Computed values

## bare rutile TiO2(110), ordered monolayer of the alcohol C8H18O (R-OH → RO* + H*, R = octyl, H* on a surface anion), 5.23 molecules per nm², 2 per cell
rev-vdW-DF2 results
remark: sensitive to the slab's thickness; protons moved, so the layer isn't quite the equation's product
number of gauche dihedrals in the tail chains: 0 per cell
average number of molecule–surface bonds: 1 per molecule
average distance from the adsorbate's O to the surface Ti atoms it is bonded to: 2.35 Å

## bare GeO$_{2}$(110) in the rutile structure, ordered monolayer of the phosphonic acid C10H6F17O3P (R-PO(OH)2 → RPO3H* + H*, R = 1H,1H,2H,2H-perfluorodecyl, H* on a surface anion), 2.8 molecules per square nanometre, with 1 in the computational cell
rev-vdW-DF2 results
remark: sensitive to the slab's thickness
number of gauche dihedrals in the tail chains: 0 per cell
average number of molecule–surface bonds: 2 per molecule
average distance from the adsorbate's O to the surface Ge atoms it is bonded to: 1.98 Å